First-principles data

r2SCAN+rVV10 predicts that w-ZnO(10-10) (wurtzite) following HF adsorption on the clean surface to θ = 8.9 nm⁻² (in-plane supercell area: 1.34 nm2) (remark: a rebuilt layer, which a real surface needn't reach; from a provisional projection) has an arithmetic mean of the F-Zn ICOHP over added F atoms bonded to 2 Zn of -1.63 eV and a mean ICOBI per F–Zn bond, added F with 2 Zn neighbours of 0.18.
r2SCAN-D4//ωB97X-D3(BJ) predicts that the gas-phase dissociation tBuCHO → (CH3)3CCO + H (parent molecule: 2,2-dimethylpropanal) (remark: not checked against measurements) has a bond dissociation energy at 0 K of 3.61 eV.
r2SCAN+rVV10 predicts that a vacuum-separated Hf0.5Zr0.5O2 (011) slab containing 8 cation planes and constructed from the non-centrosymmetric orthorhombic structure (space group Pca2_1) (polar axis c, Hf and Zr in alternate planes, at +3% biaxial strain, with 1 × (OH⁻ added on the positive face and H⁺ added on the negative face) per 40 Å² cell) (remark: the same calculation in HSE06 missed its lab check; sensitive to the arrangement of H; the k-mesh can miss a band edge) has a depth of the bulk valence band maximum below the vacuum level of the positive polar face of 7.53 eV and an IP (bulk VBM, P⁻ surface) of 5.76 eV.
HSE06 gives substitutional Fe on the Mo site next to S vacancy in freestanding 2H-MoS2 monolayer (remark: a charge is only barely stable) a stable charge state at midgap Fermi level of 0.00 e, a highest thermodynamically stable charge state of 1 e and a lower limit of the stable charge-state range of -2 e.
PBEsol (partly with r2SCAN force constants) + T-matrix and Boltzmann transport predicts that Al in an interstitial position in β-N4Si3 (defect charge +3, conc. 1E20 cm-3, w/o free-carrier scattering, directional avg.) (remark: the same calculation in r2SCAN missed its lab check on dopants that give free carriers; the defect's scattering is probably a little low; this method makes the pure crystal's conductivity far too high) has a 1/κ_defective − 1/κ_pristine at 300 K of 4.5 m K/kW.
r2SCAN predicts that a defect pair of an O monovacancy and N at the O position in hafnon (HfO4Si) (charge -1, atom: O with 1 Si at 1.64 Å and 2 Hf at 2.08 to 2.29 Å, 2.5 Å from the defect) has a net Bader charge on O in the ground state of -1.47 e and an O Bader charge variation ΔQ with respect to the perfect lattice of 0.01 e.
optB88-vdW//rev-vdW-DF2 predicts that CpH on the Co/Si-terminated CoSi(100) surface (remark: the same calculation in rev-vdW-DF2 missed its lab check) has a ΔE_ads (negative for stable adsorption) of -1.49 eV and a reaction energy of formation from gaseous CH4 and gaseous H2 of 4.49 eV.
transition-state theory on rev-vdW-DF2//r2SCAN+rVV10 predicts that hexamethyldisilazane adsorbed on amorphous HfO2 with 6.7 OH per 100 Å² of surface (1.19 nm² periodic slab model) (remark: not checked against measurements; one patch of a glass that a learned potential made) has an Arrhenius activation energy for molecular desorption (250 °C) of 0.83 eV, a 150 °C rate constant for desorption as the intact molecule, as log10(k/s⁻¹) of 9.1, a 250 °C rate constant for desorption as the intact molecule, as log10(k/s⁻¹) of 11.0, a 350 °C rate constant for desorption as the intact molecule, as log10(k/s⁻¹) of 12.3 and a 450 °C rate constant for desorption as the intact molecule, as log10(k/s⁻¹) of 13.2.
LAK on r2SCAN geometries predicts that an O atom (bonded to 2 Ga and 1 Zn at 1.89 to 1.92 Å) in amorphous Ga-Zn oxide (Ga:Zn = 1:2) (defect-free, quenched sample 1) (remark: such values missed their lab check; a learned potential made the glass) has a ¹⁷O C_Q of -3.20 MHz.
r2SCAN+rVV10 predicts that iodoethane adsorbed on amorphous Al2O3 with 7.2 OH per 100 Å² of surface (1.11 nm² periodic slab model) (remark: one patch of a glass that a learned potential made; the slab has a lower form) has a Δμ_z of the cell on adsorption, with z along the outward normal and positive meaning positive end outward of 0.16 e Å, a zero-point energy (ZPE) contribution to the adsorption energy of 0.02 eV and a harmonic adsorption entropy at 250 °C and 1 bar of -161 J/(mol K).
HSE06 on r2SCAN geometries gives an O atom (bonded to 2 In and 1 Ga; 3.37 Å from the defect) at interstitial H (charge -1; as a hydroxyl; nearest metals Ga at 2.7 Å, In at 2.8 Å, In at 2.8 Å, Zn at 2.9 Å and In at 2.9 Å) in amorphous InGaZnO4 (remark: such values missed their lab check; a learned potential made the glass; it may ionize in a larger cell; metals trap two of the electrons, and in HSE06 such forms are almost never as stable as charge +1) a ¹⁷O C_Q of 4.67 MHz.
HISS predicts that Au on Si's site next to interstitial H in diamond cubic Si (space group Fd-3m) (net spin 1 μB at charge +1 and 2 μB at charge 0) (remark: the spin is unsure) has a mass-weighted lattice relaxation ΔQ between the +1 and 0 charge states of 1.34 amu^½ Å and a largest atomic displacement between the +1 and 0 charge states of 0.08 Å.
binary-encounter-Bethe (BEB) theory on Hartree-Fock orbitals with an ωB97M-V threshold predicts that gaseous InMe2(dmae) (name: (2-dimethylaminoethoxo)dimethylindium) (remark: not checked against measurements) has a maximum total EI cross section of 23.5 Å² and an electron impact energy at maximum σ_ion of 80 eV.
PBEsol ΔSCF on r2SCAN+rVV10 geometries predicts that a surface Al atom (bonded to 6 Ni and 4 Al, and to Br of the adsorbate; level with the adsorbate-free surface's top heavy atom) beside adsorbed atomic Br on bare NiAl (110) substrate (θ = 1.08 nm⁻²) (remark: its lab check passed, but had no case like this) has an Al 2p3/2 CLS relative to the substrate component of 0.38 eV.
PBE0-D3(BJ)/SMD//B3LYP-D4 predicts that the reaction H2O + SiH2(OH)(GeH3) → SiH2(OH)2 + GeH4 in aqueous solution (pure water as a continuum only, non-dissociated solutes at 1 mol/L) (remark: checked against only a few measurements) has a Gibbs free energy of reaction at 25 °C of -85.8 kJ mol⁻¹.
ωB97M-V//ωB97X-D3(BJ) gives gaseous TaH2F2⁻ (singlet, anion of: difluorodihydridotantalum) (remark: a ground state's spin is unsure) a ΔE_elec(triplet − singlet) of 0.14 eV.
PBEsol gives Y–Ti co-doped polar o-phase ZrO2 (Pca2_1) with Y on 12.5% and Ti on 6.25% of cation sites, compensated by vacancies on 3.12% of O sites (cell relaxed to zero stress, single Zr26Y4Ti2O62 SQS, all units switched together through Pbcm, oxygen penetrating the cation planes) (remark: not checked against measurements; the polar phase is strongly distorted) a ferroelectric switching barrier of 130.9 meV per formula unit, a relative energy of the reversed state (initial state = 0, dopants not redistributed) of 35.3 meV per formula unit and a c-axis spontaneous polarization, half the polarization change on switching of 70.3 μC/cm2.
r2SCAN+rVV10 gives O-vacancy defect near the interface of an amorphous Al2O3 film on amorphous SiO2 (6.1 Å into the amorphous SiO2 from interface 1, total charge 0, reaction: among the atoms of Si-Si + H2, a step that breaks H-H and forms Si-H and Si-H) (remark: one path at one site in one model; a more direct path may be much lower; may include a change elsewhere in the stack; not checked against measurements) an E_TS − E(site⁰) − E(H2, gas) of 0.90 eV.
r2SCAN gives cobalt on the scandium sublattice at an SISF on (111) in Al3Sc (space group #221) (1/3[-1-12] translation across the fault plane) a m_Co at the fault-plane nearest site of 1.16 μ_B and a μ(Co) far from the fault of 0.52 μ_B.
HSE06 predicts that a Ge vacancy near the interface of pseudomorphic Si0.75Ge0.25 on Si(001) (in the Si0.75Ge0.25, 3.4 Å away from interface 1, site bonded to 2 germanium and 2 silicon atoms) (remark: one site in one model; one charge is only metastable; includes a wider rearrangement of the stack; this method missed its lab check; includes rebonding) has a 1D configuration coordinate offset ΔQ, charge states +2/0 of 24.5 amu^½ Å.
B2GP-PLYP-D3(BJ)//ωB97X-D3(BJ) predicts that the gas-phase dissociative ionization e⁻ + FeF(CO)2 → FeF(CO) + CO⁺ + 2 e⁻ (remark: not checked against measurements; a ground state's spin is unsure; spin-contaminated) has a 0 K thermochemical threshold energy of 14.36 eV.
PBEsol predicts that Al_5 cluster on monolayer WS2 (most stable cluster geometry obtained, surface reaction not included) (remark: the same calculation in r2SCAN+rVV10 missed its lab check; a larger cell may hold a lower, longer shape) has an E_b = [n E_adatom/slab − E_cluster/slab − (n − 1) E_slab]/n of 0.95 eV, an adatom detachment energy (one atom, final state an isolated adatom) of 1.22 eV, an E_form per atom (vs. bulk metal) of 1.54 eV, an E_b = (E_slab + n E_atom − E_cluster/slab)/n of 2.27 eV and an E_frag (3 + 2 atoms, fragments adsorbed) of 2.52 eV.
LDA predicts that rutile-type TiO2 ((001)-oriented film with 50% of the coherent strain on WO2, I-4 symmetry, axes of the ideal rutile cell, a ≤ b, monodomain at 0 K and fixed strain) (remark: the same calculation in r2SCAN+rVV10 missed its lab check; undoped rutile TiO2 comes out much too soft) has a secant permittivity along the film normal between ±1 MV/cm of 244, an induced polarization along the film normal at E = 1 MV/cm of 21.54 μC/cm2 and an energy-storage density W at 1 MV/cm normal to the film of 11.36 J/cm³.
rev-vdW-DF2 predicts that RuH2(PF3)2* → RuH2(PF3)* + PF3* on Ru/Si-terminated RuSi(110) with the CsCl structure (remark: this method missed its lab check; the barrier may be too low, as DFT didn't follow the whole path) has an E_a from the adsorbed reactant of 0.97 eV.